| crystal | space group | case | theory | remark | result |
|---|---|---|---|---|---|
| Ba1 F7 P1 | P-1 | - | DFT-r2SCAN | - | highest phonon frequency 918 cm-1; highest longitudinal phonon frequency at gamma 915 cm-1; mean phonon frequency 363 cm-1; Debye temperature of the mean phonon frequency 696 K; widest phonon gap 148 cm-1; zero point energy 67.4 meV/atom |
| As1 Bi2 Mg6 N1 | Fm-3m | conduction-band electrons | r2SCAN + spin-orbit coupling | The undoped crystal's own electrons and holes change the coefficient by 10 μV/K or more up to 10¹⁸ per cm³ at 900 K, and the second set's often at heavier doping and lower temperature too. Those values hang on the gap, and on giving electrons and holes the same relaxation time. r2SCAN usually makes a gap too narrow. HSE06 gives these bands a gap of 0.39 eV | highest power factor over relaxation time (300 K) 9.4 ×10¹⁰ W/(m K² s); highest power factor over relaxation time (600 K) 31 ×10¹⁰ W/(m K² s); highest power factor over relaxation time (900 K) 58 ×10¹⁰ W/(m K² s) |